Calculated properties

r2SCAN+rVV10 predicts that cubic lead scandium tantalate has a volume of 13.3 Å³/atom.